Computed values

rhombohedral Te2P2S (R-3m) / r2SCAN+D3(BJ) / formation energy per atom 0.12 eV per atom